| crystal | system | theory | remark | partial charge of the attacked niobium from Bader analysis [e] | Bader charge of the leaving oxygen [e] | Bader effective charge of the attacking H atom from the molecule [e] | atoms-in-molecules (AIM) net charge of the transferred hydrogen [e] |
|---|---|---|---|---|---|---|---|
| a-Nb2O5 | reaction Nb-O + H2 → Nb-H + H-O of one molecule with one Nb-O bond, in the reactant complex for cleavage of one typical Nb–O bond (length 1.86 Å, Nb–O–Nb angle 145°, Nb center bound to 6 O, departing O to 2 Nb) | r2SCAN+rVV10 | a learned potential made the glass | 2.87 | -1.12 | 0.04 | -0.04 |